TM predicts that the (110) surface of YZrN2 (P4/mmm) (4.7 Å film) has a work function of 2.5 eV. HSE06 gives Mg2LaAu4Zn(11-20) surface (R-3m) (6.8-Å-thick slab) a work function of 3.9 eV. HSE06 predicts that the (001) surface of Rb (I4/mmm) (10.7 Å film) has a work function of 2.1 eV. In experiments on Rb (bcc, Im-3m), the work function is 2.16 eV (polycrystal, photoelectric). TM predicts that Hf2RhAu3(110) surface (P4mm) (7.4-Å-thick slab) has a work function of 4.6 eV. rMS-RPBEl predicts that a (110) film of HfPtNiIn (about 9 Å thick) has a work function of 4.1 eV. TASK predicts that CsPo(11-20) surface (P63/mmc) (6.2-Å-thick slab) (remark: doubtful) has a work function of 1.4 eV. r2SCAN+rVV10 gives VW8(100) surface (I4/mmm) (9.4-Å-thick slab) a work function of 4.3 eV. HSE12+SOC gives LaAg2Zn(11-20) surface (R-3m) (6.9-Å-thick slab) a work function of 3.4 eV. HSE06 gives ScIrGa2(110) surface (Cmcm) (7.7-Å-thick slab) a work function of 3.5 eV. optB88-vdW predicts that Hf2ZrRhAu2Al3(010) surface (Amm2) (11.6-Å-thick slab) has a work function of 4.0 eV. vdW-DF-C09 predicts that Nb3Se4(0001) surface (P63/m) (8.6-Å-thick slab) has a work function of 4.3 eV. r2SCAN+SOC predicts that the (001) surface of CrAl8 (I4/mmm) (3.9 Å film) has a work function of 4.5 eV.